Formula, Symmetry, Case, Functional, Remark, Result
Rh₃Cu₂Ag₂, Amm2, -, r²SCAN, -, net spin moment 0.06 μ_B/atom
GeBi2Se2Te2, R-3m, at 6 GPa, r²SCAN, doubtful, electronic density of states near the Fermi level (within about 0.2 eV) 0.389 states/eV per atom
Mn₂Ag₂AsS₆, C2/c, -, HSE06, "doubtful: the cells may differ in a second way, such as a distortion that only some of them made, so their differences needn't come from the stated change", maximum site-projected spin moment 3.576 Bohr magnetons
Ga₂BiSb, P4̄m2, "P4̄m2-type order, 67% pairs of dissimilar atoms", r²SCAN, -, lattice constant a 4.421 Å; lattice parameter c 24.91 Å; density 6.417 g/cm3; average nearest-neighbor distance 2.691 Å
MnFe₅Al₆, P4/mmm, -, PBEsol+SOC, -, electronic density of states near the Fermi level (within about 0.4 eV) 1.098 states/eV per atom; maximum site-projected spin moment 2.153 Bohr magnetons; magnitude of the largest atomic orbital magnetic moment 0.045 Bohr magnetons
Y₃Co₇Pt₂, R3̄m, -, PBEsol, -, K_0 156 GPa
Au4AgAl, C2/m, -, PBEsol, -, enthalpy of formation -0.18 eV atom⁻¹
C₁₈H₁₂N₂S₂, P1̄, 8 GPa, HSEsol, -, theoretical band gap E_g 0.00 eV